Computed values

crystal & case & method & remark & carbon 1s ionisation energy referred to the adsorbate-free surface's vacuum level after calibration against a single measured line [eV] \\
\hline
amorphous SiO2 with 4.1 Si-CH3 per nm² & C atom (in a molecule with no bond to the surface; bonded to H and 2 C; one of 5 alike) of intact adsorbed aniline, coverage 0.69 per nm² & PBEsol ΔSCF on r2SCAN+rVV10 geometries & its lab check passed, but had no case like this; one small patch, and a learned potential made the glass & 288.75 \\